Calculated properties

compound, system, theory, remark, result
amorphous SiO2 with 4.1 OH/nm², "reaction O-[C3H9Si]* + Mn(iPr-amd)2 → O-Mn(iPr-amd)* + [C3H9Si]iPr-amd (Mn(iPr-amd)2 = bis(N,N'-diisopropylacetamidinato)manganese) at a full inhibitor layer of (dimethylamino)trimethylsilane (bound by SiMe3(NMe2) + H* → SiC3H9* + C2H7N; 2.8 per nm²), less one molecule per cell,, 1.45 nm² cell", r²SCAN+rVV10, an unconfirmed saddle; one patch of a glass that a learned potential made; the slab has a lower form, Bader charge on the reacting O atom in the transition state -1.65 e; Bader charge on the reacting Si atom in the transition state 2.91 e; Bader charge on the reacting Mn atom in the transition state 1.41 e; Bader charge on the reacting N atom in the transition state -1.23 e
bare Ru(10-10) surface, "reaction Hf(NMe2)4 → C8H23HfN4* + H* (by C-H scission; Hf(NMe2)4 = tetrakis(dimethylamido)hafnium) at a full inhibitor layer of (dimethylamino)trimethylsilane (bound by SiMe3(NMe2) → SiC5H14N* + ½ H2; 2.2 per nm²), 0.92 nm² cell, gas at 10 Pa", transition-state theory on r²SCAN+rVV10, not checked against measurements; crowded by its periodic images; its electronic state is in doubt; r2SCAN+rVV10's magnetism here may be an artefact; with estimated vibrations, k_B T² d ln k/dT for the reaction from the adsorbed state at 250 °C 0.64 eV; log10 of the first-order pre-exponential factor for reaction of the adsorbed species in s⁻¹ at 250 °C 8.4; log10 of the rate constant from the adsorbed state in s⁻¹ at 250 °C 2.2
"hydroxylated (-111) surface of monoclinic HfO2 with terminal and bridging OH coverages of 2.3 and 2.3 nm⁻², respectively", "reaction Ru(dmbd)(CO)3 → Ru(dmbd)(CO)2* + CO (Ru(dmbd)(CO)3 = tricarbonyl(2,3-dimethylbutadiene)ruthenium), 1.31 nm² cell", r²SCAN+rVV10, -, "r(Ru–O) for the bond formed, product structure 2.26 Å"
"Cu2O(100) with 5.6 bridging OH per nm² (a model of copper's native oxide), carrying the product of O-H* + Ru(EtCp)(NC4H4) → O-Ru(EtCp)* + pyrrole", "reaction Ru(EtCp)* + H2 → RuH(EtCp)* + H* (with that H on an atom that held the fragment), 1.43 nm² cell", r²SCAN+rVV10, not checked against measurements; a lower path may exist; the precursor's own reaction is doubtful, reaction barrier from the adsorbed state 1.02 eV; TS energy relative to separated reactants 0.90 eV